Simulation summary

Crystal	Symmetry	Method	Enthalpy of formation [eV per atom]
InGa5N6	Cm, no. 8	MACE-MPA-0 (machine-learned potential)	-0.4